Crystal & Symmetry & Theory & Average nearest-neighbor distance at the 3-coordinate O site [Å] \\
\hline
Al4Te3O3 & Cm, #8 & HSE & 1.857 \\